tetragonal BaCuFO (P4/nmm, #129) was studied in SevenNet-0 (machine-learned potential), where its heat of formation equals -2.0 eV atom⁻¹.